According to TASK, a vacant Ge site near the boundary between GeO2 and a Ge(001) substrate (7.9 Å into the Ge from interface 1, at a site bonded to 4 Ge) (remark: one site in one model; shallow levels aren't counted) has a stable charge state at the Ge VBM of -1 e and a defect charge state with the Fermi level at the Ge conduction band edge of -3 e. According to r2SCAN, interstitial H near the interface of SiO2 on Ge(001) (1.0 Å into the amorphous SiO2 from interface 2, bonded to 1 O at charge +1, bonded to 1 O at charge -1) (remark: one site in one model; shallow levels aren't counted; the H stays a proton, with its electrons on the stack's own atoms) has a stable charge state at the Ge VBM of 1 e and a defect charge state with the Fermi level at the Ge conduction band edge of 0.00 e. At the r2SCAN level, a vacant Ge site near the boundary between HfO2 and a Ge(001) substrate (on the Ge side, 4.7 Å from interface 1 (HfO2 on the top (001) face of Ge), site with 4 Ge nearest neighbors) (remark: one site in one model; shallow levels aren't counted) shows a stable charge state at the Ge VBM of -1 e and a defect charge state with the Fermi level at the Ge conduction band edge of -2 e.